Calculated properties

Crystal, Space group, Case, Theory, Remark, Magnetic moment per atom [Bohr magnetons per atom]
Ru3AlCo3, R3m, -2.4% uniaxial strain along [0001], DFT (PBEsol), not the ground state, 0.54
Ti6Fe2Co3Ir, I4mm, ε_biax = -4.5% in the (110) plane, DFT (r2SCAN), -, 0.30